Computed values

r2SCAN-D4//ωB97X-D3(BJ) run on dissociative (e,2e) reaction of gas-phase TaCl4(NC4H8) leading to neutral TaCl3(NC4H8) and the Cl⁺ ion, ligand: pyrrolidino (remark: not checked against measurements) finished: reaction threshold energy from thermochemistry at 0 K = 17.07 eV
DFT (r2SCAN) run on low-density a-InGaZnO4 (ρ = 5.24 g/cm³), Zn atom (bonded to 3 O and 1 H; to 4 O without the defect; 1.71 Å from the defect) at an O vacancy holding two H (charge 0; as two H on metals; the missing O was bonded to 2 Ga and 1 Zn; nearest metals Zn at 1.7 Å, Ga at 2.0 Å, Ga at 2.7 Å, Zn at 2.8 Å and Zn at 3.5 Å) (remark: not checked against measurements; a learned potential made the glass; includes a lasting rearrangement of the glass; with the core hole its sign may differ) finished: ΔE_B(Zn 1s, initial state) with respect to the pristine-film Zn average = 0.31 eV, Zn 1s binding energy shift in the initial-state approximation, relative to the same atom without the defect = 0.14 eV